Simulation summary

Q: What does HSE06-D3(BJ)//r2SCAN+rVV10 give for the reaction O-H* + SiHCl3 → O-SiCl3* + H2 on a-Al₂O₃ (7.2 OH/nm²) (1.11 nm² surface unit cell) (remark: r2SCAN+rVV10 missed its lab check on barriers; a higher saddle may lie on the way; one patch of a glass that a learned potential made; other bonds change too; the slab has a lower form)?
A: The transition-state energy (relative to the separated reactants) is -0.42 eV.

Q: What does GGA-PBEsol give for Rh₂YB₂C (I4/mmm) (after r2SCAN structural relaxation)?
A: The product ρλ of resistivity and mean free path (constant mean free path, along a) is 12.5 ×10⁻¹⁶ Ω m², the product ρλ of resistivity and mean free path (constant mean free path, along c) is 14.1 ×10⁻¹⁶ Ω m² and the product ρλ of resistivity and mean free path (constant mean free path, from the conductivity's mean over directions) is 13.0 ×10⁻¹⁶ Ω m².

Q: What does r2SCAN ΔSCF on r2SCAN+rVV10 geometries give for an O atom (bonded to Mo, and to Hf of the surface) of intact adsorbed MoO2Cl2 on clean monoclinic HfO₂(1̄11) slab (surface concentration Γ = 0.76 nm⁻²) (remark: its lab check passed, but had no case like this)?
A: The core-level O 1s binding energy (from the vacuum level of the adsorbate-free surface, calibrated to one measured line) is 536.05 eV, the core-level O 1s binding-energy shift (relative to the substrate's own line) is 0.56 eV, the initial-state part of the O 1s shift (relative to the substrate's own line) is 0.81 eV and the final-state (screening) part of the O 1s shift (relative to the substrate's own line) is -0.25 eV.

Q: What does r²SCAN give for a Zn atom (bonded to 4 O at 1.94 to 2.03 Å) in amorphous In-Ga-Zn oxide (In:Ga:Zn = 1:1:4) (defect-free, quenched sample 3) (remark: such values missed their lab check; a learned potential made the glass)?
A: The quadrupole coupling C_Q of ⁶⁷Zn is -15.2 MHz and the field-gradient asymmetry η is 0.85.

Task: estimate the r²SCAN result for B on Co's site in CoSi2 (Fm-3m).
Answer: relaxation volume (192-site supercell) -4.5 Å³, distance from the defect atom to the nearest Si atom 2.29 Å and Bader charge of the B defect atom -1.55 e

Q: What does ωB97M-V//ωB97X-D3(BJ) give for the gas-phase ion-pair dissociation e⁻ + BBrI₂ → BI₂⁺ + Br⁻ + e⁻ (remark: not checked against measurements)?
A: The thermochemical threshold energy at 0 K is 7.70 eV.

Q: What does HSE06-D3(BJ)//r2SCAN+rVV10 give for the reaction GeH2(g) + H* → GeH3* (insertion in a surface bond) at a surface Si atom on (111)-oriented Si surface capped with H atoms (1.15 nm² surface cell) (remark: not checked against measurements)?
A: The adsorption energy before reaction (negative if bound) is -0.97 eV and the reaction energy (from the separated reactants to the product) is -2.37 eV.

Q: What does r2SCAN+rVV10 give for P21/c HfO₂ with 6.25% of the cations replaced by Si (Hf₃₀Si₂O₆₄ SQS supercell, one configuration, matched to the polar phase's (001) plane at +1% biaxial strain, own lowest-energy orientation)?
A: The density is 9.852 g/cm³ and the effective polar phonon frequency is 345 cm-1.

Task: estimate the r²SCAN result for a free-standing 0.64 nm thick (001) film of TiSi2 (Fddd) (with a the shortest axis and c the longest, 3 atomic layers, with 5.1 F atoms/nm² adsorbed in an ordered layer on the top face, 300 K, current along [100]) (remark: not checked against measurements; magnetic here, unlike the bulk, perhaps spuriously; functionals differ widely on its moments).
Answer: ballistic conductance per width 3.42 G₀/nm, ballistic conductance per cross-sectional area 0.415 ×10¹⁵ S/m², ratio to the bulk's ballistic conductance per area 0.619, ratio to the bulk's conductivity (at the same constant relaxation time) 0.326, share of the ballistic conductance in the majority spin channel 52 % and ratio to the clean film's ballistic conductance (along the same crystal direction) 0.674

Task: estimate the LAK on r2SCAN geometries result for an O atom (of a hydroxyl; neighbours Zn at 2.00 Å (which has 4 O), Zn at 2.07 Å (4 O), In at 2.22 Å (5 O); H at 0.983 Å; 0.98 Å from the defect) at an O vacancy holding two H (charge +2; as one H on metal and a hydroxyl; the missing O was bonded to 1 In and 3 Zn; nearest metals Zn at 1.9 Å, Zn at 2.2 Å, In at 2.3 Å, Zn at 2.8 Å and Zn at 3.1 Å) in a-InZnO (In:Zn = 1:5) (remark: such values missed their lab check; a learned potential made the glass).
Answer: quadrupole coupling C_Q of ¹⁷O -5.02 MHz and field-gradient asymmetry η 0.39

Task: estimate the optB88-vdW//rev-vdW-DF2 result for the elementary step CH* -> C* + H* on the W(110) surface (remark: the same calculation in rev-vdW-DF2 missed its lab check).
Answer: activation barrier from the adsorbed reactant 1.33 eV

Task: estimate the r2SCAN + Boltzmann transport with a constant relaxation time result for CuZrGe (Pnma) (structure optimized with r2SCAN, axes chosen so that c > a > b) (remark: this method missed its lab check on Hall coefficients for a constant mean free path).
Answer: ordinary weak-field Hall coefficient at 295 K (negative if electron-like) (field along a) 4.34 ×10⁻¹⁰ m³/C, ordinary weak-field Hall coefficient at 295 K (negative if electron-like) (field along b) 3.51 ×10⁻¹⁰ m³/C, ordinary weak-field Hall coefficient at 295 K (negative if electron-like) (field along c) 2.98 ×10⁻¹⁰ m³/C and ordinary weak-field Hall coefficient at 295 K (negative if electron-like) (averaged over directions) 3.61 ×10⁻¹⁰ m³/C

Q: What does ωB97M-V//ωB97X-D3(BJ) give for electron-impact polar dissociation of BrCl gas to Cl⁻ + Br⁺ (remark: not checked against measurements)?
A: The thermochemical threshold energy at 0 K is 10.28 eV.

Task: estimate the scalar-relativistic r2SCAN result for a single gas-phase pair of neutral O and Ne atoms (lowest-energy state found, μ > 0 for Ne(δ+) polarity).
Answer: dipole moment (2.2 Å apart) 0.17 D, dipole moment (2.4 Å apart) 0.09 D and dipole moment (2.6 Å apart) 0.05 D

Q: What does r²SCAN give for lanthanum-site vanadium in hexagonal La₂O₃ (most stable configuration of each charge state) (remark: not checked against measurements)?
A: The transition level above valence band (+1/0) is 2.56 eV, the pressure coefficient of the transition level's height above the valence band (+1/0) is -19 meV/GPa and the pressure coefficient of the transition level's depth below the conduction band (+1/0) is 21 meV/GPa.

Q: What does r2SCAN-D4//ωB97X-D3(BJ) give for the gas-phase dissociative electron attachment e⁻ + WMe5 → WMe4 + CH3⁻ (remark: not checked against measurements)?
A: The thermochemical threshold energy at 0 K is 1.70 eV.